Calculated properties

BiSb3S3Te3 in R3m, #160, P_Te (next to 3 Sb), P doping level: 8.33% by PBE+D3(BJ) → lattice constant a 4.077 Å, lattice constant c 56.94 Å, mean distance from the doped site to its 3 nearest neighbours 2.638 Å, change in volume per atom -1.773 %